Crystal, Case, Method, Remark, Result
gaseous SbMe⁺, "doublet, cation of: methylantimony", ωB97X-D3(BJ), -, charge on the Sb atom from Hirshfeld population analysis (HPA) 0.89 e; Hirshfeld charge on the CH₃ ligand 0.11 e; spin population (Hirshfeld) of the antimony atom 0.94; Hirshfeld spin population of the methyl group 0.07
gaseous SbH2(OEt)⁺, "doublet, cation of: ethoxodihydridoantimony", ωB97X-D3(BJ), -, charge on the Sb atom from Hirshfeld population analysis (HPA) 0.78 e; net Hirshfeld charge on each monatomic H ligand of the central Sb 0.05 e; stockholder (Hirshfeld) charge on the EtO ligand 0.12 e; spin population (Hirshfeld) of the antimony atom 0.55; Hirshfeld spin population on each terminal H atom bonded to the central Sb 0.09; Hirshfeld spin population on the ethoxy ligand 0.29
gaseous Sb(CF3)Cl2⁺, "doublet, cation of: dichloro(trifluoromethyl)antimony", ωB97X-D3(BJ), -, charge on the Sb atom from Hirshfeld population analysis (HPA) 0.68 e; Hirshfeld partial charge of the trifluoromethyl (CF₃) ligand 0.32 e; Hirshfeld (stockholder) charge of each Cl atom 0.00 e; spin population (Hirshfeld) of the antimony atom 0.29; Hirshfeld spin population on the CF3 ligand 0.57; Hirshfeld spin population per Cl atom 0.07
gaseous SbO2Br⁻, "doublet, anion of: bromodioxoantimony", ωB97X-D3(BJ), -, charge on the Sb atom from Hirshfeld population analysis (HPA) 0.38 e; Hirshfeld (stockholder) charge of each O atom -0.51 e; charge on the Br atom from Hirshfeld population analysis (HPA) -0.35 e; spin population (Hirshfeld) of the antimony atom 0.30; Hirshfeld spin population per O atom 0.30; spin population (Hirshfeld) of the bromine atom 0.09
gaseous SbH2(NEtMe)⁻, "doublet, anion of: (ethylmethylamido)dihydridoantimony", ωB97X-D3(BJ), the ion is at best metastable, "charge on the Sb atom from Hirshfeld population analysis (HPA) -0.20 e; lowest Hirshfeld charge q(H) of any H atom bonded only to the central Sb -0.19 e; highest Hirshfeld charge on a terminal H atom bonded to the central Sb -0.10 e; Hirshfeld partial charge on the ethylmethylamino group -0.50 e; spin population (Hirshfeld) of the antimony atom 0.62; min ρ_spin(terminal H on central Sb, Hirshfeld) 0.01"
gaseous SbFBr2⁺, "doublet, cation of: dibromofluoroantimony", ωB97X-D3(BJ), -, charge on the Sb atom from Hirshfeld population analysis (HPA) 0.80 e; charge on the F atom from Hirshfeld population analysis (HPA) -0.19 e; Hirshfeld (stockholder) charge of each Br atom 0.20 e; spin population (Hirshfeld) of the antimony atom 0.00; spin population (Hirshfeld) of the fluorine atom 0.00; Hirshfeld spin population per Br atom 0.50
gaseous SbHCl2⁻, "doublet, anion of: dichlorohydridoantimony", ωB97X-D3(BJ), -, charge on the Sb atom from Hirshfeld population analysis (HPA) 0.07 e; charge on the H atom from Hirshfeld population analysis (HPA) -0.08 e; Hirshfeld (stockholder) charge of each Cl atom -0.49 e; spin population (Hirshfeld) of the antimony atom 0.87; spin population (Hirshfeld) of the hydrogen atom 0.02; Hirshfeld spin population per Cl atom 0.06
gaseous SbH2Me⁺, "doublet, cation of: dihydrido(methyl)antimony", ωB97X-D3(BJ), -, charge on the Sb atom from Hirshfeld population analysis (HPA) 0.73 e; net Hirshfeld charge on each monatomic H ligand of the central Sb 0.05 e; Hirshfeld charge on the CH₃ ligand 0.17 e; spin population (Hirshfeld) of the antimony atom 0.79; Hirshfeld spin population on each terminal H atom bonded to the central Sb 0.05; Hirshfeld spin population of the methyl group 0.11
gaseous SbCl2⁺, "singlet, cation of: antimony dichloride", ωB97X-D3(BJ), -, charge on the Sb atom from Hirshfeld population analysis (HPA) 0.91 e; Hirshfeld (stockholder) charge of each Cl atom 0.04 e
gaseous SbHCl, name: chlorohydridoantimony, ωB97X-D3(BJ), -, charge on the Sb atom from Hirshfeld population analysis (HPA) 0.25 e; charge on the H atom from Hirshfeld population analysis (HPA) -0.06 e; charge on the Cl atom from Hirshfeld population analysis (HPA) -0.20 e; spin population (Hirshfeld) of the antimony atom 0.90; spin population (Hirshfeld) of the hydrogen atom 0.02; spin population (Hirshfeld) of the chlorine atom 0.09
gaseous Sb(OEt)3⁻, "doublet, anion of: triethoxoantimony", ωB97X-D3(BJ), -, charge on the Sb atom from Hirshfeld population analysis (HPA) 0.26 e; least positive Hirshfeld charge on one ethoxo ligand -0.47 e; most positive Hirshfeld charge on one ethoxo ligand -0.32 e; spin population (Hirshfeld) of the antimony atom 0.76; lowest Hirshfeld spin population on one ethoxo ligand 0.06; highest Hirshfeld spin population on one ethoxo ligand 0.10
gaseous SbH2(NH2), name: amidodihydridoantimony, ωB97X-D3(BJ), -, charge on the Sb atom from Hirshfeld population analysis (HPA) 0.27 e; lowest Hirshfeld charge q(H) of any H atom bonded only to the central Sb -0.07 e; highest Hirshfeld charge on a terminal H atom bonded to the central Sb -0.06 e; Hirshfeld charge of the amido ligand -0.14 e
gaseous Sb(OH), name: hydroxoantimony, ωB97X-D3(BJ), -, charge on the Sb atom from Hirshfeld population analysis (HPA) 0.19 e; Hirshfeld charge on the hydroxyl group -0.19 e; spin population (Hirshfeld) of the antimony atom 1.84; Hirshfeld spin population of the OH ligand 0.15
gaseous Sb(NMe2), name: (dimethylamido)antimony, ωB97X-D3(BJ), a ground state's spin is unsure, charge on the Sb atom from Hirshfeld population analysis (HPA) 0.12 e; q_Hirshfeld(NMe2) -0.12 e; spin population (Hirshfeld) of the antimony atom 1.72; dimethylamido ligand spin population from Hirshfeld analysis 0.29
gaseous SbH2Me, name: dihydrido(methyl)antimony, ωB97X-D3(BJ), -, charge on the Sb atom from Hirshfeld population analysis (HPA) 0.20 e; net Hirshfeld charge on each monatomic H ligand of the central Sb -0.06 e; Hirshfeld charge on the CH₃ ligand -0.08 e
gaseous SbCl3(OH2)⁻, "doublet, in loosely held pieces, anion of: aquatrichloroantimony", ωB97X-D3(BJ), -, charge on the Sb atom from Hirshfeld population analysis (HPA) 0.23 e; algebraically smallest Hirshfeld charge of an individual chlorine atom -0.43 e; most positive stockholder (Hirshfeld) charge of any Cl atom -0.24 e; spin population (Hirshfeld) of the antimony atom 0.83; lowest spin population on an individual chlorine atom from Hirshfeld analysis 0.05; highest chlorine atomic spin population (Hirshfeld) 0.07
gaseous Sb(NH2)3⁺, "doublet, cation of: triamidoantimony", ωB97X-D3(BJ), -, charge on the Sb atom from Hirshfeld population analysis (HPA) 0.77 e; Hirshfeld fragment charge of each amide (NH2) ligand 0.08 e; spin population (Hirshfeld) of the antimony atom 0.34; Hirshfeld spin population of each amido (NH₂) group 0.22
gaseous Sb(SiMe3)2, name: bis(trimethylsilyl)antimony, ωB97X-D3(BJ), -, charge on the Sb atom from Hirshfeld population analysis (HPA) -0.06 e; Hirshfeld charge on each trimethylsilyl ligand 0.03 e; spin population (Hirshfeld) of the antimony atom 0.84; Hirshfeld spin population on each trimethylsilyl ligand 0.08
gaseous SbH2(NMe2), name: (dimethylamido)dihydridoantimony, ωB97X-D3(BJ), -, charge on the Sb atom from Hirshfeld population analysis (HPA) 0.29 e; lowest Hirshfeld charge q(H) of any H atom bonded only to the central Sb -0.07 e; highest Hirshfeld charge on a terminal H atom bonded to the central Sb -0.06 e; q_Hirshfeld(NMe2) -0.16 e